First-principles data

| Crystal | Symmetry | Functional | Result |
|---|---|---|---|
| BiB2O4F | P32 | r²SCAN | energy above hull 0.0 meV/atom; cohesive energy 5.73 eV/atom; density 6.17 g/cm³; formation energy with spin-orbit coupling -2.305 eV/atom |
| La2Ag3InAl4 | P-4m2 | r²SCAN | colour CIELAB (L*) 78; colour CIELAB (a*) 0.00; colour CIELAB (b*) 1; colour CIELAB (C*) 1 |